DFT results

| compound | symmetry | system | method | remark | result |
|---|---|---|---|---|---|
| monoclinic Ir2CoNiSi4 | Pm | +5.4% shear, axes [001] and [010] | MACE-MPA-0 (machine-learned potential) | - | energy relative to the unstrained cell 15.45 meV/atom; shear stress 6.781 GPa |
| CdTe | - | ε_[111] = +2.4%, uniaxial | r2SCAN meta-GGA | - | energy relative to the unstrained cell 3.061 meV/atom; uniaxial stress, positive in tension 1.257 GPa |
| orthorhombic CdZnGe4O10 | Amm2 | under biaxial strain of -0.8% in the (001) plane | PET-OMAD-S+D3(BJ) (machine-learned potential) | doubtful: it relaxed to a cell whose proportions differ from the given one's by over 8% | energy relative to the unstrained cell 0.876 meV/atom; mean in-plane stress, positive in tension -1.583 GPa |
| monoclinic Hf2Sn2S7Se | Cm | under biaxial strain of -1% in the (001) plane | SevenNet-0 (machine-learned potential) | - | energy relative to the unstrained cell 1.209 meV/atom; mean in-plane stress, positive in tension -0.809 GPa |
| tetragonal ordered Hf0.75Zr0.25O2 | P-42m | under biaxial strain of +1% in the (001) plane | DFT (PBE) | - | energy relative to the unstrained cell 3.859 meV/atom; mean in-plane stress, positive in tension 5.412 GPa |
| monoclinic Zn2ZrTiO6 | C2/m | under biaxial strain of +2% in the (001) plane | DFT (PBE) | - | energy relative to the unstrained cell 6.849 meV/atom; mean in-plane stress, positive in tension 4.222 GPa |
| orthorhombic Ta2O5 | Cmmm | under biaxial strain of -0.8% in the (001) plane | MACE-MPA-0+D3(BJ) (machine-learned potential) | - | energy relative to the unstrained cell 2.972 meV/atom; mean in-plane stress, positive in tension -4.324 GPa |
| orthorhombic Li2FeO3 | Cmc21 | under biaxial strain of +2% in the (100) plane | PET-OMat-S (machine-learned potential) | - | energy relative to the unstrained cell 3.879 meV/atom; mean in-plane stress, positive in tension 2.695 GPa |